Simulation summary

compound & space group & system & method & result \\
\hline
monoclinic Ga$_{2}$Al$_{3}$InP$_{4}$As$_{2}$ & Cm & - & GGA-PBEsol & formation energy -0.41 eV/atom \\
δ′-Ti2N & I41/amd & (001) surface, 6.7 Å film & GGA-PBE & density of states within about 0.2 eV of the Fermi level 0.710 states/eV per atom \\